First-principles data

tetragonal Zn$_{11}$Se$_{10}$Cl$_2$ in P$\bar{4}$m2
functional: DFT-HSE06
calculated bandgap energy: 2.6 eV